Simulation summary

With RPBE ΔSCF on r2SCAN+rVV10 geometries, we obtain for a surface Pd atom (bonded to 9 Pd, and to N of the adsorbate; 0.2 Å above the adsorbate-free surface's top heavy atom; one of 2 alike) beside the adsorbed product of the step Ti(NMe2)4 → Ti(NMe2)3* + NMe2* on Pd(111) (clean surface) (surface coverage 0.95 nm⁻²) (remark: its lab check passed, but had no case like this; the product may have lower forms) an EB(Pd 3d5/2) (EF = 0, calibrated to one experimental line) of 335.22 eV and a XPS chemical shift of Pd 3d5/2 from the substrate component of 0.13 eV.